{"compound": "rhombohedral Al2NP", "space_group": "R3m, rhombohedral", "system": "(11-20) facet, 3.5 Å film", "method": "HSE06", "calculated direct band gap [eV]": 3.722}
{"compound": "wurtzite aluminium arsenide", "system": "(10-10) facet, 10.4 Å film", "method": "HSE06", "ionization energy [eV]": 5.8, "measured": "AlAs (F-43m): ionisation energy = 6 eV"}
{"compound": "rhombohedral C2HfSi", "space_group": "R3m, rhombohedral", "method": "PBE", "volume [Å³/atom]": 13}
{"compound": "trigonal MoS2Se2Ti", "space_group": "P3m1, trigonal", "system": "neutral S antisite on the Se site (SSe) (next to 3 Ti), 24-atom cell", "method": "r2SCAN+rVV10", "remark": "doubtful", "density of states N(E) averaged over approximately EF ± 0.4 eV [states/eV per atom]": 0.203}
{"compound": "CoNi2Si6", "space_group": "P-3m1", "method": "PBE", "unit-cell edge length a [Å]": 3.804, "cell length c [Å]": 9.408, "theoretical density [g cm⁻³]": 4.857, "average distance from each atom to its closest neighbor [Å]": 2.314, "shortest interatomic distance [Å]": 2.288}
{"compound": "monoclinic In6SSe5", "space_group": "Cm, monoclinic", "system": "nanosheet, 1 layer", "method": "LAK", "remark": "doubtful", "electron affinity (EA) [eV]": 4.0}
{"compound": "rhombohedral CGa2S", "space_group": "R3m, rhombohedral", "method": "HSE06@PBE", "calculated largest energy gap near the Fermi level [eV]": 1.662, "calculated E_gap (HOMO-LUMO) [eV]": 1.662}
{"compound": "Pt2Mo-type Ni2V", "method": "PBE", "calculated band gap [eV]": 0.0}
{"compound": "cubic Cu3InY4", "space_group": "Im-3m, cubic", "method": "r²SCAN", "bulk modulus [GPa]": 70}
{"compound": "hexagonal HfZr5", "space_group": "P6/mmm, hexagonal", "method": "PET-OMAD-S (machine-learned potential)", "bulk modulus [GPa]": 89}
{"compound": "Pd2GaSb", "space_group": "Pmn21", "system": "(100) surface, 3.7 Å film", "method": "PBE", "calculated band gap [eV]": 0.0}
{"compound": "orthorhombic GeSSeSn", "space_group": "Pmc21, orthorhombic", "system": "(110) facet, 5.8 Å film", "method": "PBE", "electron affinity (EA) [eV]": 3.5}
{"compound": "monoclinic AlGa5N6", "space_group": "Cm, monoclinic", "system": "P incorporated on the N sublattice (PN) (site 3 of 6), 1 in 18", "method": "SevenNet-l3i5 (machine-learned potential)", "substitution energy E_sub [eV]": 3.0}
{"compound": "CrWMo2O12", "space_group": "P4", "method": "MACE-MPA-0 (machine-learned potential)", "maximum zone-centre phonon frequency ω_max of the modelled cell [1/cm]": 1084}
{"compound": "rock-salt niobium(IV) carbide", "space_group": "Fm-3m, cubic", "method": "PBE", "bulk modulus [GPa]": 301, "measured": "bulk modulus = 300 GPa (ultrasonic)"}
{"compound": "CuPt-ordered AsGa2Sb", "system": "(11-20) facet, 6.4 Å film", "method": "PBE", "ionization energy [eV]": 4.8}